Simulation summary

compound	symmetry	theory	remark	ΔHf [eV per atom]
trigonal GaAl₂NP₂	P3m1, #156	LDA	doubtful: it includes the strain energy of another functional's geometry	-0.52
ZrPt3S8	P-3m1	r²SCAN+D3(BJ)	-	-0.78